crystal	space group	system	method	remark	surface energy [J/m^2]
LaCoSi(100) surface	P4/nmm, tetragonal	4.0 Å slab	GGA-PBEsol	-	1.4
Ta2NbC3	Immm	(010) surface, 6.7 Å film	GGA-PBE	doubtful: it includes the strain energy of another functional's geometry	1.5
ordered Hf₀.₅Ti₀.₅N(001) surface	Pmmn, orthorhombic	5.3 Å slab	r2SCAN+D3(BJ)-ATM	-	2.7
AlN(110) surface	Fm-3m, cubic	8.6 Å slab	PBE+D3(BJ)	doubtful: it includes the strain energy of another functional's geometry	3.8
ordered Zr₀.₅Ti₀.₅Si₂(010) surface	Amm2, orthorhombic	3.6 Å slab	GGA-PBEsol	-	2.2
Li₄WO₄(101) surface	I4/m, tetragonal	11.7 Å slab	PET-OMat-S (machine-learned potential)	-	0.4
MnFe₂Ni(110) surface	P4/mmm, tetragonal	3.4 Å slab	DFT-LDA	-	3.5
Hf3ZrN4	R-3m	(11-20) surface, 4.8 Å film	GGA-PBE	-	2.7
CrB₄(110) surface	Immm, orthorhombic	4.8 Å slab	GGA-PBE	doubtful: it includes the strain energy of another functional's geometry	2.4
HfNbC₂(010) surface	Pmmn, orthorhombic	6.9 Å slab	GGA-PBE	-	1.5
FeCoNi	I4mm	(100) surface, 6.1 Å film	PET-OMat-S (machine-learned potential)	-	2.4
Ag₄WO₄(110) surface	I4/mmm, tetragonal	9.9 Å slab	r2SCAN meta-GGA	-	0.5
PdAuSn₈(100) surface	C222, orthorhombic	13.2 Å slab	GGA-PBE	-	0.6
CrB-type CaSi	Cmcm	(001) surface, 7.8 Å film	GGA-PBE	-	0.8
α-RbAlF4	P4/mbm	(100) surface, 10.4 Å film	PET-MAD-S 1.6 (machine-learned potential)	-	0.5
AgInSn(11-20) surface	P3m1, trigonal	6.7 Å slab	DFT-LDA	doubtful: it includes the strain energy of another functional's geometry	0.6
SnSiO4	P-421m	(100) surface, 4.5 Å film	MACE-MPA-0 (machine-learned potential)	-	0.3
ordered Sc₀.₄In₀.₄Al₀.₂N(010) surface	Imm2, orthorhombic	9.1 Å slab	optB88-vdW	doubtful: it includes the strain energy of another functional's geometry	1.1
CoCu(100) surface	C2/m, monoclinic	4.1 Å slab	PET-OMat-S (machine-learned potential)	-	1.8
Zr₂Si(100) surface	I4/mcm, tetragonal	9.8 Å slab	GGA-PBEsol	-	2.7
CsInI₂(10-10) surface	P-3m1, trigonal	9.0 Å slab	r2SCAN meta-GGA	doubtful: it includes the strain energy of another functional's geometry	0.1
SrGaAl₂As(11-20) surface	P3m1, trigonal	6.4 Å slab	r2SCAN meta-GGA	-	0.7
CdZnSe2	P3m1	(11-20) surface, 12.4 Å film	PBEsol+D3(BJ)	doubtful: it includes the strain energy of another functional's geometry	0.5
OsS₂(100) surface	Pnnm, orthorhombic	4.5 Å slab	GGA-PBE	doubtful: it includes the strain energy of another functional's geometry	2.1
PbSnSb₂(11-20) surface	R3m, rhombohedral	6.2 Å slab	PET-MAD-S 1.6 (machine-learned potential)	-	0.3
VTaC2	P4/mmm	(110) surface, 4.3 Å film	SevenNet-l3i5 (machine-learned potential)	-	1.7
ordered ZrSi₀.₅Ge₀.₅(010) surface	P2₁/m, monoclinic	3.9 Å slab	r2SCAN meta-GGA	doubtful: it includes the strain energy of another functional's geometry	1.8
PdNiSi₂(010) surface	P2₁/m, monoclinic	8.4 Å slab	r2SCAN meta-GGA	doubtful: it includes the strain energy of another functional's geometry	1.7
AlBSb2	R3m	(11-20) surface, 4.0 Å film	r2SCAN meta-GGA	-	0.5
In₂AlN₃(010) surface	Imm2, orthorhombic	20.3 Å slab	revTPSS	doubtful: it includes the strain energy of another functional's geometry	1.6
La₂Sb(100) surface	I4/mmm, tetragonal	9.3 Å slab	GGA-PBEsol	doubtful: it includes the strain energy of another functional's geometry	1.0
HfO2	P42/nmc	(100) surface, 8.9 Å film	vdW-DF-cx	doubtful: it includes the strain energy of another functional's geometry	1.9